Computed values

crystal & method & remark & n-type SBH [eV] & p-type SBH [eV] \\
\hline
C2/c Cu$_{6}$Sn$_{5}$(110)/R$\bar{3}$m RbSmS$_{2}$(10$\bar{1}$1) & r2SCAN+rVV10 with HSE06 band edges & this method failed a lab check: a barrier's change between two metals on one substrate; 4f levels left out & 0.726 & 2.36 \\